First-principles data

rev-vdW-DF2//r2SCAN+rVV10 gives the etch step (*Si)3Si(CH3) + HF(g) → (*Si)2SiF(CH3) + *SiH (HF breaking the Si-Si back bond) on CH<sub>3</sub>-functionalized silicon (111) with a single Si-CH<sub>3</sub> bond at each outermost atom (supercell cross-section 1.15 nm²) (remark: r2SCAN+rVV10 missed its lab check on barriers; a lower path may exist) a forward barrier from the adsorbed state of 2.21 eV, a TS energy relative to isolated reactants of 2.08 eV and a ΔE‡_rev of 1.91 eV. ωB97M-V//r2SCAN+rVV10 with a CCSD(T) cluster correction gives the etch step (*O)3Si(OH) + HCl(g) → (*O)2SiCl(OH) + *OH (HCl breaking the Si-O back bond) on amorphous SiO<sub>2</sub> with an OH coverage of 4.1 nm⁻² (Si site with initial Si–O bond lengths of 1.60, 1.63, 1.64 and 1.64 Å, cell area 1.45 nm²) (remark: r2SCAN+rVV10 missed its lab check on barriers; one patch of a glass that a learned potential made; one site of one small amorphous model; the surface is metastable, as it has a lower form) an activation energy E<sub>a</sub>, referenced to the adsorbed state of 1.56 eV, a transition state energy with respect to the separated reactants of 1.23 eV and a backward reaction barrier of 1.67 eV.